Calculated properties

PET-OMat-S (machine-learned potential) run on MgHg₂Be₂Te₅ [No. 119] finished: lowest zone-centre optic mode frequency (negative when imaginary) = 22.29 cm⁻¹
r²SCAN+D3(BJ) run on Ti2VSSe5 [P3m1] finished: net magnetic moment μ = 0.1 Bohr magnetons per atom
DFT-HSE06 run on Ag2ZnSnS4 [Aem2] (remark: doubtful: it includes the strain energy of another functional's geometry) finished: energy relative to the ordered I4̄2m structure = -3.617 meV/atom
DFT-PBEsol run on Ca₂RhZnO₆ [No. 12] finished: density of electronic states g(E) within roughly 0.2 eV on either side of the Fermi level = 0.414 states/eV per atom, spin polarization P close to the Fermi level = -10.73 %, maximum local spin moment = 1.209 μ_B
DFT-PBEsol run on BaAg2MnS4 [I222], +0.75% shear strain between [001] and [100] finished: average nearest-neighbor distance ⟨d_NN⟩ = 2.380 Å, distance from sulfur to the closest atom in its first coordination shell = 2.194 Å, maximum distance from S to its first-shell neighbors = 2.694 Å
PBEsol+DMFT run on LiNbO2 [P63/mmc], -3% uniaxial strain along [1-100] finished: largest screened d-shell local moment in the paramagnetic phase = 0.000 μ_B, largest unscreened (instantaneous) d-shell local moment = 1.509 μ_B
BLYP+D3(BJ) run on Hg2Cd3Te5 [R3m] finished: mean atomic volume = 35 A^3/atom
DFT-PBEsol run on Fe₃PtNi₄ [No. 47], +1% uniaxial strain along [100] finished: maximum distance from Ni to its first-shell neighbors = 2.580 Å, avg. transverse strain ε_T = -0.286 %
DFT-r2SCAN run on Ni₂CuSn [No. 123] finished: incompressibility = 168 GPa
sX-LDA run on Ge2Bi2Se5, sheet finished: E_vac − E_CBM = 5.2 eV
rev-vdW-DF2 run on Au₂WS₄ [No. 121] finished: incompressibility = 31 GPa
EAM (force field) run on TaTiW₂ [No. 131] finished: mean atomic volume = 17 A^3/atom
DFT (LDA) run on tetragonal CaTiO₃ [No. 140], +0.75% shear strain between [100] and [001] finished: calculated direct gap E_g,dir = 2.268 eV [measured: unstrained CaTiO3 (orthorhombic perovskite, Pnma): smallest direct gap 3.5 eV (Gamma-Gamma, approximate)]
DFT-PBEsol run on BaLaFe₂O₅ [No. 123] finished: mean atomic volume = 13 A^3/atom
PET-OMAD-S (machine-learned potential) run on RuRh₈ [No. 139] finished: lowest zone-centre optic mode frequency (negative when imaginary) = 148.9 cm⁻¹
r²SCAN+D3(BJ) run on 1T-NbS2 [P-3m1] finished: density of electronic states g(E) within roughly 0.2 eV on either side of the Fermi level = 0.606 states/eV per atom, avg. Fermi velocity v_F = 4.475 10⁵ m/s, modulus of rigidity (Hill average) = 33.34 GPa, VRH-averaged elastic modulus E = 81.09 GPa, energy per atom referenced to the R3m structure = 25.70 meV/atom, ν (Hill average) = 0.216
DFT-r2SCAN run on Ni₃Ga [No. 139], -0.75% uniaxial strain along [110] finished: avg. Fermi velocity v_F = 1.830 10⁵ m/s, strain energy E_s = 0.385 meV/atom, uniaxial normal stress (compression negative) = -1.147 GPa
HSE06+D3 run on C₆Br₄O₆Ru₂ [No. 12], at 8 GPa finished: mean atomic volume = 15 A^3/atom
BEEF-vdW run on Fe₃Co₂ [No. 164] finished: net magnetic moment μ = 2.3 Bohr magnetons per atom
DFT-PBEsol run on La₄PtSeS₂ [No. 74], Imma order with 62% unlike pairs finished: heat of formation = -1.8 eV atom⁻¹
HSEsol run on InGa₂ [No. 139], +3% uniaxial strain along [100], other dimensions held (remark: doubtful: the k-mesh, or the interpolation on it, may be too coarse) finished: density of electronic states g(E) within roughly 0.2 eV on either side of the Fermi level = 0.315 states/eV per atom, avg. Fermi velocity v_F = 13.23 10⁵ m/s
DFT-r2SCAN run on GaAl₇As₈ [No. 25] finished: density = 3.896 g cm⁻³, average nearest-neighbor distance ⟨d_NN⟩ = 2.457 Å, a-axis lattice constant = 4.016 Å, b-axis length = 8.032 Å, lattice parameter c = 11.34 Å, avg. NN distance at the Ga site (4 neighbors) = 2.461 Å
DFT-HSE06 run on InAl₃P₃As [No. 156], on the lattice of GaAl3P3As finished: C33 = 194.3 GPa, C44 = 34.48 GPa, ν (Hill average) = 0.317, longitudinal acoustic velocity (polycrystalline average) = 6.680 km s⁻¹, aggregate shear-wave velocity V_S = 3.461 km s⁻¹, Debye temperature from elastic constants = 418.1 K
r²SCAN+D3(BJ) run on AgTe₂O₅ [No. 15], +0.8% biaxial strain in the (001) plane finished: a-axis lattice constant = 12.65 Å, b-axis length = 5.375 Å, lattice parameter c = 7.767 Å, density = 6.122 g cm⁻³, average nearest-neighbor distance ⟨d_NN⟩ = 1.920 Å, distance from oxygen to the closest atom in its first coordination shell = 1.867 Å